[scalar-relativistic r2SCAN] chromium–tin neutral-atom pair in isolation, lowest-energy state found, zero impact parameter, as a function of c.m. collision energy (remark: not checked against measurements): distance of closest approach at 1000 eV = 0.610 Å, distance of closest approach at 3000 eV = 0.430 Å
[scalar-relativistic PBE0] krypton–thallium neutral-atom pair in isolation, lowest-energy state found, zero impact parameter, as a function of c.m. collision energy (remark: not checked against measurements): distance of closest approach at 300 eV = 0.969 Å, distance of closest approach at 1000 eV = 0.718 Å, distance of closest approach at 3000 eV = 0.522 Å
[scalar-relativistic LDA] germanium–thallium neutral-atom pair in isolation, lowest-energy state found, zero impact parameter, as a function of c.m. collision energy (remark: not checked against measurements; lacks spin-orbit coupling, which matters here): distance of closest approach at 1 eV = 1.926 Å, distance of closest approach at 3 eV = 1.825 Å, distance of closest approach at 10 eV = 1.639 Å, distance of closest approach at 30 eV = 1.420 Å, distance of closest approach at 100 eV = 1.161 Å
[scalar-relativistic MP2] scandium–manganese neutral-atom pair in isolation, lowest-energy state found, zero impact parameter, as a function of c.m. collision energy (remark: not checked against measurements): distance of closest approach at 100 eV = 0.882 Å, distance of closest approach at 300 eV = 0.690 Å, distance of closest approach at 1000 eV = 0.4998 Å, distance of closest approach at 3000 eV = 0.334 Å
[scalar-relativistic ωB97M-V] lithium–bismuth neutral-atom pair in isolation, lowest-energy state found, zero impact parameter, as a function of c.m. collision energy (remark: not checked against measurements): distance of closest approach at 300 eV = 0.573 Å, distance of closest approach at 1000 eV = 0.3696 Å, distance of closest approach at 3000 eV = 0.230 Å
[scalar-relativistic CCSD(T)] germanium–yttrium neutral-atom pair in isolation, lowest-energy state found, zero impact parameter, as a function of c.m. collision energy (remark: not checked against measurements): distance of closest approach at 3000 eV = 0.4328 Å
[scalar-relativistic CCSD(T)] an isolated pair of neutral Rb and Ru atoms, lowest electronic state found, head-on collision, by centre-of-mass energy (remark: not checked against measurements): distance of closest approach at 1 eV = 2.080 Å, distance of closest approach at 3 eV = 1.868 Å, distance of closest approach at 10 eV = 1.641 Å, distance of closest approach at 30 eV = 1.412 Å, distance of closest approach at 100 eV = 1.141 Å, distance of closest approach at 300 eV = 0.905 Å
[scalar-relativistic PBE0] titanium–manganese neutral-atom pair in isolation, lowest-energy state found, zero impact parameter, as a function of c.m. collision energy (remark: not checked against measurements): distance of closest approach at 1000 eV = 0.504 Å, distance of closest approach at 3000 eV = 0.3375 Å
[scalar-relativistic PBE0] carbon–strontium neutral-atom pair in isolation, lowest-energy state found, zero impact parameter, as a function of c.m. collision energy (remark: not checked against measurements): distance of closest approach at 1000 eV = 0.3929 Å, distance of closest approach at 3000 eV = 0.2453 Å
[scalar-relativistic r2SCAN] carbon–iodine neutral-atom pair in isolation, lowest-energy state found, zero impact parameter, as a function of c.m. collision energy (remark: not checked against measurements): distance of closest approach at 1 eV = 1.559 Å, distance of closest approach at 3 eV = 1.494 Å, distance of closest approach at 10 eV = 1.355 Å, distance of closest approach at 30 eV = 1.165 Å, distance of closest approach at 100 eV = 0.899 Å, distance of closest approach at 300 eV = 0.656 Å
[scalar-relativistic PBE0] ruthenium–platinum neutral-atom pair in isolation, lowest-energy state found, zero impact parameter, as a function of c.m. collision energy (remark: not checked against measurements; lacks spin-orbit coupling, which matters here): distance of closest approach at 1 eV = 1.828 Å, distance of closest approach at 3 eV = 1.760 Å, distance of closest approach at 10 eV = 1.614 Å, distance of closest approach at 30 eV = 1.422 Å, distance of closest approach at 100 eV = 1.183 Å
[scalar-relativistic CCSD(T)] sodium–magnesium neutral-atom pair in isolation, lowest-energy state found, zero impact parameter, as a function of c.m. collision energy (remark: not checked against measurements): distance of closest approach at 1000 eV = 0.3365 Å, distance of closest approach at 3000 eV = 0.2038 Å
[scalar-relativistic MP2] an isolated pair of neutral P and Ni atoms, lowest electronic state found, head-on collision, by centre-of-mass energy (remark: not checked against measurements): distance of closest approach at 30 eV = 1.100 Å, distance of closest approach at 100 eV = 0.874 Å, distance of closest approach at 300 eV = 0.681 Å, distance of closest approach at 1000 eV = 0.4659 Å, distance of closest approach at 3000 eV = 0.3117 Å
[scalar-relativistic CCSD(T)] an isolated pair of neutral Y and Hf atoms, lowest electronic state found, head-on collision, by centre-of-mass energy (remark: not checked against measurements; lacks spin-orbit coupling, which matters here): distance of closest approach at 10 eV = 1.697 Å, distance of closest approach at 30 eV = 1.461 Å, distance of closest approach at 100 eV = 1.179 Å
[scalar-relativistic Hartree-Fock] niobium–tantalum neutral-atom pair in isolation, lowest-energy state found, zero impact parameter, as a function of c.m. collision energy (remark: not checked against measurements): distance of closest approach at 300 eV = 0.937 Å, distance of closest approach at 1000 eV = 0.703 Å, distance of closest approach at 3000 eV = 0.519 Å
[scalar-relativistic MP2] tin–mercury neutral-atom pair in isolation, lowest-energy state found, zero impact parameter, as a function of c.m. collision energy (remark: not checked against measurements): distance of closest approach at 1 eV = 2.200 Å, distance of closest approach at 3 eV = 2.039 Å, distance of closest approach at 10 eV = 1.803 Å, distance of closest approach at 30 eV = 1.559 Å, distance of closest approach at 100 eV = 1.284 Å, distance of closest approach at 300 eV = 1.028 Å
[scalar-relativistic LDA] calcium–manganese neutral-atom pair in isolation, lowest-energy state found, zero impact parameter, as a function of c.m. collision energy (remark: not checked against measurements): distance of closest approach at 1 eV = 1.691 Å, distance of closest approach at 3 eV = 1.552 Å, distance of closest approach at 10 eV = 1.354 Å, distance of closest approach at 30 eV = 1.147 Å, distance of closest approach at 100 eV = 0.898 Å, distance of closest approach at 300 eV = 0.691 Å
[scalar-relativistic MP2] magnesium–bromine neutral-atom pair in isolation, lowest-energy state found, zero impact parameter, as a function of c.m. collision energy (remark: not checked against measurements; the basis may hold a barely bound electron too tightly): distance of closest approach at 300 eV = 0.697 Å
[scalar-relativistic LDA] cobalt–bromine neutral-atom pair in isolation, lowest-energy state found, zero impact parameter, as a function of c.m. collision energy (remark: not checked against measurements): distance of closest approach at 1000 eV = 0.569 Å, distance of closest approach at 3000 eV = 0.3956 Å
[scalar-relativistic MP2] iodine–lutetium neutral-atom pair in isolation, lowest-energy state found, zero impact parameter, as a function of c.m. collision energy (remark: not checked against measurements): distance of closest approach at 1 eV = 2.050 Å, distance of closest approach at 3 eV = 1.976 Å, distance of closest approach at 10 eV = 1.810 Å, distance of closest approach at 30 eV = 1.577 Å, distance of closest approach at 100 eV = 1.265 Å, distance of closest approach at 300 eV = 0.995 Å
[scalar-relativistic PBE0] nitrogen–vanadium neutral-atom pair in isolation, lowest-energy state found, zero impact parameter, as a function of c.m. collision energy (remark: not checked against measurements): distance of closest approach at 1 eV = 1.187 Å, distance of closest approach at 3 eV = 1.145 Å, distance of closest approach at 10 eV = 1.046 Å, distance of closest approach at 30 eV = 0.902 Å, distance of closest approach at 100 eV = 0.715 Å, distance of closest approach at 300 eV = 0.541 Å
[scalar-relativistic MP2] manganese–tellurium neutral-atom pair in isolation, lowest-energy state found, zero impact parameter, as a function of c.m. collision energy (remark: not checked against measurements): distance of closest approach at 3000 eV = 0.4403 Å
[scalar-relativistic r2SCAN] silicon–xenon neutral-atom pair in isolation, lowest-energy state found, zero impact parameter, as a function of c.m. collision energy (remark: not checked against measurements): distance of closest approach at 1000 eV = 0.565 Å, distance of closest approach at 3000 eV = 0.3781 Å
[scalar-relativistic Hartree-Fock] an isolated pair of neutral Ga and Ge atoms, lowest electronic state found, head-on collision, by centre-of-mass energy (remark: not checked against measurements): distance of closest approach at 1 eV = 1.917 Å, distance of closest approach at 3 eV = 1.787 Å, distance of closest approach at 10 eV = 1.545 Å, distance of closest approach at 30 eV = 1.280 Å, distance of closest approach at 100 eV = 1.009 Å, distance of closest approach at 300 eV = 0.800 Å
[scalar-relativistic r2SCAN] germanium–lead neutral-atom pair in isolation, lowest-energy state found, zero impact parameter, as a function of c.m. collision energy (remark: not checked against measurements; lacks spin-orbit coupling, which matters here): distance of closest approach at 1 eV = 1.952 Å, distance of closest approach at 3 eV = 1.847 Å, distance of closest approach at 10 eV = 1.655 Å, distance of closest approach at 30 eV = 1.430 Å, distance of closest approach at 100 eV = 1.166 Å
[scalar-relativistic PBE0] sulfur–lanthanum neutral-atom pair in isolation, lowest-energy state found, zero impact parameter, as a function of c.m. collision energy (remark: not checked against measurements): distance of closest approach at 1000 eV = 0.581 Å, distance of closest approach at 3000 eV = 0.3944 Å
[scalar-relativistic PBE0] an isolated pair of neutral B and Zn atoms, lowest electronic state found, head-on collision, by centre-of-mass energy (remark: not checked against measurements): distance of closest approach at 1000 eV = 0.3271 Å, distance of closest approach at 3000 eV = 0.2006 Å
[scalar-relativistic MP2] an isolated pair of neutral La and Ta atoms, lowest electronic state found, head-on collision, by centre-of-mass energy (remark: not checked against measurements; lacks spin-orbit coupling, which matters here; far from CCSD(T), as second order isn't enough): distance of closest approach at 1 eV = 1.883 Å, distance of closest approach at 3 eV = 1.822 Å, distance of closest approach at 10 eV = 1.688 Å, distance of closest approach at 30 eV = 1.504 Å
[scalar-relativistic r2SCAN] calcium–titanium neutral-atom pair in isolation, lowest-energy state found, zero impact parameter, as a function of c.m. collision energy (remark: not checked against measurements): distance of closest approach at 1000 eV = 0.4823 Å, distance of closest approach at 3000 eV = 0.3206 Å
[scalar-relativistic Hartree-Fock] iron–mercury neutral-atom pair in isolation, lowest-energy state found, zero impact parameter, as a function of c.m. collision energy (remark: not checked against measurements): distance of closest approach at 1 eV = 2.519 Å, distance of closest approach at 3 eV = 2.137 Å, distance of closest approach at 10 eV = 1.761 Å, distance of closest approach at 30 eV = 1.457 Å, distance of closest approach at 100 eV = 1.142 Å, distance of closest approach at 300 eV = 0.884 Å
[scalar-relativistic MP2] nitrogen–thallium neutral-atom pair in isolation, lowest-energy state found, zero impact parameter, as a function of c.m. collision energy (remark: not checked against measurements; lacks spin-orbit coupling, which matters here): distance of closest approach at 1 eV = 1.655 Å, distance of closest approach at 3 eV = 1.525 Å, distance of closest approach at 10 eV = 1.349 Å, distance of closest approach at 30 eV = 1.152 Å, distance of closest approach at 100 eV = 0.910 Å
[scalar-relativistic CCSD(T)] niobium–tungsten neutral-atom pair in isolation, lowest-energy state found, zero impact parameter, as a function of c.m. collision energy (remark: not checked against measurements; lacks spin-orbit coupling, which matters here): distance of closest approach at 1 eV = 1.640 Å, distance of closest approach at 3 eV = 1.598 Å, distance of closest approach at 10 eV = 1.502 Å, distance of closest approach at 30 eV = 1.356 Å, distance of closest approach at 100 eV = 1.146 Å